Calculated properties

[DFT (r2SCAN)] O_i in the W(110)-electrode/amorphous SiO₂/W(110)-electrode stack with 1.8 nm⁻² of excess O, within the electrode, d = 3.6 Å from interface 1, 8.8×10¹³ cm^-2 (remark: one site in one model; only its sign was checked against measurements): electron Schottky barrier shift (positive if the effective work function rises) = 0.04 eV
[RPBE//rev-vdW-DF2] reaction SiCH₃* + H* → CH₄* + Si* on Si-terminated Mo₃Si(110) (remark: not checked against measurements): surface reaction energy ΔE, each adsorbate in its own cell = -0.19 eV
[scalar-relativistic ωB97M-V] an isolated pair of neutral Kr and Bi atoms, lowest electronic state found, relative to the separate atoms (remark: not checked against measurements): interaction energy ΔE_int at 0.35 Å = 10196.4 eV, interaction energy ΔE_int at 0.4 Å = 7048.2 eV, interaction energy ΔE_int at 0.45 Å = 4964.2 eV, interaction energy ΔE_int at 0.5 Å = 3548.2 eV, interaction energy ΔE_int at 0.6 Å = 1943.3 eV, interaction energy ΔE_int at 0.7 Å = 1147.8 eV
[r2SCAN+rVV10] (B, La)-codoped w-AlN with B on 8.33% and La on 8.33% of cation sites, zero pressure, one Al₄₀B₄La₄N₄₈ SQS: average effective coordination number of N = 3.2, average bond distance of N to its bonded neighbors = 1.826 Å
[rev-vdW-DF2 on r2SCAN+rVV10 geometries] Si₂₇C₁₈O₄₅H₅₄ supercell representing low-k OSG (SiCOH) with 2 terminal methyls per 3 Si, one H2O molecule (remark: not checked against measurements; the glass is a bond-switching model; in some cells a lower path may be missing, or the top is approximate, as no saddle converged): 5-cell median of the bottleneck energy on the easiest permeation path through the glass, relative to the permeant in vacuum = -0.06 eV, median of E_TS − E_min for diffusion over 5 cells (TS: highest point of the easiest path through the glass, min: lowest-energy site) = 0.36 eV
[scalar-relativistic Hartree-Fock] As + Ta system (two neutral atoms in free space), lowest electronic state found, relative to the separated-atom limit (remark: not checked against measurements): interaction energy ΔE_int at 0.35 Å = 8312.7 eV, interaction energy ΔE_int at 0.4 Å = 5634.8 eV, interaction energy ΔE_int at 0.45 Å = 3958.9 eV, interaction energy ΔE_int at 0.5 Å = 2850.1 eV, interaction energy ΔE_int at 0.6 Å = 1507.2 eV, interaction energy ΔE_int at 0.7 Å = 828.0 eV
[ωB97M-V//ωB97X-D3(BJ)] gas-phase ion-pair formation e⁻ + SiMe2(OH) → SiMe2⁺ + OH⁻ + e⁻ (remark: not checked against measurements): thermodynamic energy threshold E_thr at 0 K = 10.22 eV
[transition-state theory on HSE06-D3(BJ)//r2SCAN+rVV10] Si₀.₅Ge₀.₅(100) 2×1 with a single H bonded to each dimer atom, etch step (*Ge)2(*SiH)GeH + Cl2(g) → (*Ge)2GeHCl + *SiHCl (Cl2 breaking the Ge-Si dimer bond), 1.22 nm² surface cell (remark: r2SCAN+rVV10 missed its lab check on barriers; a lower path may exist; one random arrangement of the alloy): base-10 logarithm of the forward rate per unoccupied site in s⁻¹, from the gas at 1 Torr, 25 °C = -1.8, base-10 logarithm of the forward rate per unoccupied site in s⁻¹, from the gas at 1 Torr, 250 °C = 0.3, base-10 logarithm of the forward rate per unoccupied site in s⁻¹, from the gas at 1 Torr, 600 °C = 1.5, log10 k (k in s⁻¹) at 25 °C, starting from the adsorbed state = 4.3, log10 k (k in s⁻¹) at 250 °C, starting from the adsorbed state = 7.8, log10 k (k in s⁻¹) at 600 °C, starting from the adsorbed state = 9.7